{"compound": "reaction Cu(hfac)2* → Cu(hfac)* + hfac* on Al-terminated θ-CuAl2(001)", "system": "hfac: hexafluoroacetylacetonate", "method": "rev-vdW-DF2", "remark": "it probably has a faster way to split", "d_TS(Cu-O), breaking bond [Å]": 2.83, "absolute value of the transition-state imaginary frequency, frozen slab [1/cm]": 41, "total net Bader charge of the adsorbed species in the TS geometry [e]": -5.44, "ZPE difference between transition state and initial state [eV]": 0.00}